First-principles data

Calculations on Ge<sub>9</sub>Si<sub>7</sub> (Pm, #6) (+1.2% biaxial strain parallel to (100)) with PBEsol (remark: doubtful: the gap is so narrow that the bands may be crossed or inverted) yield a computed bandgap energy of 0.07 eV.